Simulation summary

Task: estimate the r²SCAN result for Sr2YBiO2Te3 (Cm) (-2.4% isotropic strain within the (001) plane).
Answer: hole effective mass mh* harmonically averaged over directions 0.528 m0, strain-induced change in total energy 8.937 meV per atom and average in-plane stress (tensile positive) -2.155 GPa

Task: estimate the vdW-DF result for ordered Al0.75Ga0.25O (C2).
Answer: hole effective mass mh* harmonically averaged over directions 1.159 m0

Task: estimate the GGA-PBEsol result for SnGeO3 (Cmcm) (remark: doubtful).
Answer: hole effective mass mh* harmonically averaged over directions 0.497 m0

Q: What does revTPSS give for an atomically thin sheet of Ge2Bi2Se5 (remark: doubtful)?
A: The hole effective mass mh* harmonically averaged over directions is 0.894 m0.

Q: What does PBEsol+D3(BJ) give for AsOF (P21) (under biaxial strain of +1% in the (010) plane, other dimensions fixed)?
A: The hole effective mass mh* harmonically averaged over directions is 1.889 m0.

Task: estimate the GGA-PBEsol result for Li3AuI4 (Amm2).
Answer: hole effective mass mh* harmonically averaged over directions 0.626 m0, shear modulus (VRH average) 5.17 GPa, VRH Young's modulus 14.25 GPa, isotropic Poisson ratio (VRH) 0.378 and polycrystalline longitudinal elastic wave velocity vl 2.359 km s⁻¹

Task: estimate the GGA-PBEsol result for Ba5BiAsO2 (Cm) (at the lattice parameters of Ba5BiSbO2) (remark: doubtful).
Answer: hole effective mass mh* harmonically averaged over directions 1.243 m0

Task: estimate the r²SCAN result for NaCu2InTiSe4 (P-42m) (at the lattice parameters of Cu2AgInTiSe4).
Answer: hole effective mass mh* harmonically averaged over directions 1.378 m0

Q: What does MS2 give for Mg3CrO6 (R3)?
A: The hole effective mass mh* harmonically averaged over directions is 1.453 m0.

Q: What does LDA give for C14H6Br2O2 (P-1) (at 2 gigapascals) (remark: doubtful)?
A: The hole effective mass mh* harmonically averaged over directions is 3.284 m0.

Q: What does GGA-PBEsol give for Hg3Mg5S7Se (P3m1) (-1% isotropic strain within the (0001) plane)?
A: The hole effective mass mh* harmonically averaged over directions is 0.368 m0, the strain-induced change in total energy is 1.434 meV per atom and the average in-plane stress (tensile positive) is -0.922 GPa.

Q: What does LDA give for Cs2Al2Se3S (Pm) (remark: doubtful)?
A: The hole effective mass mh* harmonically averaged over directions is 2.054 m0.

Q: What does GGA-PBEsol give for Ga3AlP2SbAs (P1) (at 4 GPa)?
A: The hole effective mass mh* harmonically averaged over directions is 0.172 m0.

Task: estimate the r2SCAN+rVV10 result for C5H12Cl2N2Pd (P212121) (at 4.5 GPa) (remark: doubtful: two programs disagree under rVV10).
Answer: hole effective mass mh* harmonically averaged over directions 5.457 m0

Task: estimate the rVV10 result for C4H9PO4S (Pc) (+1% axial strain in the [001] direction).
Answer: hole effective mass mh* harmonically averaged over directions 1.819 m0, strain-induced change in total energy -0.041 meV per atom and uniaxial normal stress (compression negative) 0.170 GPa

Q: What does r²SCAN give for C14H10Br2 (P21/c) (at 1.5 gigapascals)?
A: The hole effective mass mh* harmonically averaged over directions is 5.122 m0.